r2SCAN+U gives AlCrMoO₆ [#102] a largest atomic moment of 2.37 μB, a magnetisation of 0.00 T and a lead of parallel spins over the best other order of -3 meV per magnetic atom.